Calculated properties

When Ru substituting for Sc at the Al$_3$Sc(111)/N-terminated WC-type TaN(0001) coincidence interface (interfacial solute density of one atom per 0.87 nm², 1:4 surface cells in coincidence at 0°, TaN side strained by -1.6% and -1.6%) is calculated with r²SCAN (remark: not checked against measurements; an idealized interface, with no sites tried inside the TaN; the conductor would break within itself first; the fracture surfaces are metastable), the E$_{seg}$,FS (substitutional site in bulk Al$_3$Sc, solute on the Al$_3$Sc fracture surface, negative if favourable) is -1.25 eV.